DFT results

Task: estimate the PBEsol result for Ag1 Ca2 (I4/mmm, No. 139).
Answer: resistivity at 300 K 12.2 μΩ cm

Q: What does PBEsol give for Ca2Pt3Sb (R-3m)?
A: The elastic constant C33 is 221.3 GPa, the elastic constant C44 is 42.09 GPa, the Drude plasma energy (mean over directions) is 5.071 eV, the Drude plasma energy (in the basal plane) is 3.917 eV, the Drude plasma energy (along c) is 6.815 eV and the resistivity times mean free path, ρλ (mean over directions) is 14.74 10⁻¹⁶ Ω m².

Task: estimate the PET-OMat-S (machine-learned potential) result for Cu1 Li2 Rh3 S6 (R3̄, No. 148).
Answer: bulk modulus 86 GPa

Task: estimate the LDA result for Nb1 V1 W2 (Fm3̄m, No. 225).
Answer: density of states within about 0.2 eV of the Fermi level 0.662 states/eV per atom, mean Fermi velocity 6.816 10⁵ m/s, shear modulus (Hill average) 84.71 GPa, Young's modulus (Hill average) 229.7 GPa, elastic constant C11 422.9 GPa and elastic constant C12 187.0 GPa

Q: What does PBEsol give for Cr1 Ta2 V3 (R3̄m, No. 166) (remark: without LO-TO splitting)?
A: The highest zone-center phonon frequency is 402 cm⁻¹.

Q: What does PBEsol+DMFT give for antiperovskite Mn₃SnN?
A: The calculated band gap is 0.00 eV.

Task: estimate the HSE06 result for Ta5Cu (Cmmm).
Answer: volume 17.2 Å³ per atom

Task: estimate the HSE12 result for As2 Gd6 P1 Sb3 (C2/m, No. 12).
Answer: volume 27.7 Å³ per atom

Q: What does r2SCAN give for tetra-auricupride (AuCu) ([100] axis strained by +2%, remaining dimensions unchanged) (remark: doubtful)?
A: The energy relative to the unstrained cell is 3.066 meV/atom.

Q: What does PBEsol give for Cu2ZnSiSe4 (I-42m) (remark: without LO-TO splitting)?
A: The highest zone-center phonon frequency is 397 cm⁻¹.

Q: What does PBEsol give for TaH (Cccm)?
A: The electron-phonon coupling constant λ is 0.301 and the electrons' mean free path at 300 K is 15.00 nm.

Task: estimate the HSE06 result for YZnPO (R-3m) (+2.25% shear strain between [1-100] and [11-20]).
Answer: calculated smallest direct gap 2.008 eV, energy relative to the unstrained cell 1.619 meV/atom and shear stress 1.399 GPa